crystal & functional & net moment [μB per atom] \\
\hline
Ti2InN MAX phase & r²SCAN & 0.00 \\